First-principles data

Compound & Symmetry & System & Method & Density of states within about 0.2 eV of the Fermi energy [states/eV per atom] \\
\hline
BPt₂Rh₄Sc₂(101) surface & I4/mmm & 18.4 Å thick layer & HISS & 0.558 \\